* cadmium indium selenide (CdIn₂Se₄) in P-42m, No. 111, at 300 K: r²SCAN+rVV10 heat-carrier mean free path (median) 47 nm, median vg (heat carriers) 1.6 km s⁻¹, median τ of heat-carrying phonons 26 ps
* CsMnP in P4/nmm, at 300 K: r²SCAN+rVV10 heat-carrier mean free path (median) 37 nm, median vg (heat carriers) 1.7 km s⁻¹, median τ of heat-carrying phonons 17 ps
* Sr2ZnN2 in I4/mmm, at 300 K: r2SCAN heat-carrier mean free path (median) 23 nm, median vg (heat carriers) 2.5 km s⁻¹, median τ of heat-carrying phonons 9.8 ps
* MnZr2TaO8 in C2/m, at 300 K: r²SCAN+U heat-carrier mean free path (median) 16 nm, median vg (heat carriers) 3.2 km s⁻¹, median τ of heat-carrying phonons 5.1 ps
* Li₁₂Na₃RbSi₄O₁₆ in I4/m, No. 87, at 600 K: r2SCAN heat-carrier mean free path (median) 12 nm, median vg (heat carriers) 3.6 km s⁻¹, median τ of heat-carrying phonons 3.0 ps
* Fe₄NiCuO₈ in C2/m, No. 12, at 600 K: r²SCAN+U heat-carrier mean free path (median) 48 nm, median vg (heat carriers) 3.7 km s⁻¹, median τ of heat-carrying phonons 12 ps
* MoCa₂F₈ in C2/m, No. 12, at 300 K: r²SCAN+U heat-carrier mean free path (median) 15 nm, median vg (heat carriers) 2.5 km s⁻¹, median τ of heat-carrying phonons 4.4 ps
* TbPS in Pnma, No. 62, at 300 K: r2SCAN heat-carrier mean free path (median) 34 nm, median vg (heat carriers) 2.5 km s⁻¹, median τ of heat-carrying phonons 13 ps
* orthorhombic holmium aluminate, at 600 K: r2SCAN heat-carrier mean free path (median) 31 nm, median vg (heat carriers) 3.2 km s⁻¹, median τ of heat-carrying phonons 8.8 ps
* LiCdSb in F-43m, at 300 K: r²SCAN+rVV10 heat-carrier mean free path (median) 59 nm, median vg (heat carriers) 1.9 km s⁻¹, median τ of heat-carrying phonons 26 ps
* Zn₃LaN₃ in P6₃/mmc, No. 194, at 300 K: r2SCAN heat-carrier mean free path (median) 8.0 nm, median vg (heat carriers) 2.7 km s⁻¹, median τ of heat-carrying phonons 3.2 ps
* ZnCdSeS in P3m1, No. 156, at 300 K: r2SCAN heat-carrier mean free path (median) 98 nm, median vg (heat carriers) 1.9 km s⁻¹, median τ of heat-carrying phonons 52 ps
* PdMg₂O₄ in Imma, No. 74, at 600 K: r2SCAN heat-carrier mean free path (median) 52 nm, median vg (heat carriers) 3.9 km s⁻¹, median τ of heat-carrying phonons 12 ps
* InAu₂Te₃ in Cc, No. 9, at 300 K: r²SCAN+rVV10 heat-carrier mean free path (median) 54 nm, median vg (heat carriers) 1.3 km s⁻¹, median τ of heat-carrying phonons 40 ps
* CuSbAs₂ in I-42d, No. 122, at 600 K: r²SCAN+rVV10 heat-carrier mean free path (median) 44 nm, median vg (heat carriers) 2.1 km s⁻¹, median τ of heat-carrying phonons 20 ps
* Mg2GeS4 in I-42m, at 300 K: r2SCAN heat-carrier mean free path (median) 45 nm, median vg (heat carriers) 2.5 km s⁻¹, median τ of heat-carrying phonons 17 ps
* Y2MgZrO6 in P21/c, at 300 K: r2SCAN heat-carrier mean free path (median) 26 nm, median vg (heat carriers) 3.5 km s⁻¹, median τ of heat-carrying phonons 6.3 ps
* MgLa₂O₂Se₂ in P-4m2, No. 115, at 300 K: r2SCAN heat-carrier mean free path (median) 20 nm, median vg (heat carriers) 2.2 km s⁻¹, median τ of heat-carrying phonons 9.9 ps
* A15 SnMo₃, at 300 K: r2SCAN heat-carrier mean free path (median) 42 nm, median vg (heat carriers) 2.7 km s⁻¹, median τ of heat-carrying phonons 14 ps
* silicon triboride (SiB₃) in Imma, No. 74, at 600 K: r2SCAN heat-carrier mean free path (median) 86 nm, median vg (heat carriers) 6.5 km s⁻¹, median τ of heat-carrying phonons 12 ps
* GaFe in R-3m, No. 166, at 600 K: r2SCAN heat-carrier mean free path (median) 14 nm, median vg (heat carriers) 2.6 km s⁻¹, median τ of heat-carrying phonons 3.6 ps
* Ba6PtTi5O18 in P3m1, at 600 K: r2SCAN heat-carrier mean free path (median) 8.0 nm, median vg (heat carriers) 2.9 km s⁻¹, median τ of heat-carrying phonons 2.6 ps
* GaYSr₂S₅ in Cmc2₁, No. 36, at 600 K: r2SCAN heat-carrier mean free path (median) 10 nm, median vg (heat carriers) 2.3 km s⁻¹, median τ of heat-carrying phonons 3.9 ps
* FeVF6 in R-3, at 600 K: r²SCAN+U heat-carrier mean free path (median) 6.2 nm, median vg (heat carriers) 3.2 km s⁻¹, median τ of heat-carrying phonons 2.0 ps